Calculated properties

Task: estimate the DFT (r2SCAN) result for tetragonal Sr2RuAgN (P4/mmm).
Answer: volume per atom 22 A^3/atom

Task: estimate the CHGNet 0.3.0 (machine-learned potential) result for tetragonal Mn3Ge (I4/mmm) (remark: not the ground state).
Answer: frequency of the lowest Γ-point optical mode (negative values denote imaginary frequencies) 71.67 cm-1

Q: What does LC-ωPBE give for monoclinic Ag2Pb2S3 (C2/m)?
A: The computed lowest direct band-gap energy E_dir is 6.019 eV, the Hill-averaged shear modulus GH is 18.06 GPa, the Young's modulus E in the Hill approximation is 46.47 GPa, the Poisson's ratio νH in the Hill approximation is 0.287, the longitudinal sound velocity vl (polycrystalline) is 2.943 km s⁻¹ and the aggregate shear-wave velocity VS is 1.610 km s⁻¹.

Q: What does DFT-LDA give for tetragonal HfCo2B2 (I4/mmm)?
A: The formation enthalpy is -0.8 eV atom⁻¹.

Q: What does PET-MAD-S 1.6 (machine-learned potential) give for MgLaZnIn2 (I-4m2)?
A: The volume per atom is 24 A^3/atom.

Task: estimate the rVV10 result for monoclinic SnSTe (C2/m).
Answer: DOS near EF (about ±0.2 eV) 0.321 states/eV per atom

Q: What does DFT (r2SCAN) give for monoclinic BaMnSO (P2_1/m) (under biaxial strain of +2% in the (010) plane, other dimensions fixed)?
A: The net spin moment is 0.0 Bohr magnetons per atom.

Task: estimate the DFT (r2SCAN) result for monoclinic Sr2GeO4 (P2_1/c).
Answer: ε(0) 12

Q: What does rev-vdW-DF2 give for trigonal Hf2TiNbN4 (P3m1) (remark: doubtful: it includes the strain energy of another functional's geometry)?
A: The formation enthalpy is -1.8 eV atom⁻¹.

Task: estimate the LAK result for cubic RhPb2 (Fm-3m) (remark: doubtful).
Answer: DOS near EF (about ±0.4 eV) 0.602 states/eV per atom

Q: What does PET-MAD-S 1.6 (machine-learned potential) give for InAlPSb (Pmm2) (at 0.5 GPa)?
A: The volume per atom is 27 A^3/atom.

Task: estimate the PET-MAD-S 1.6 (machine-learned potential) result for tetragonal Al8Ga (I4/mmm).
Answer: formation enthalpy 0.0 eV atom⁻¹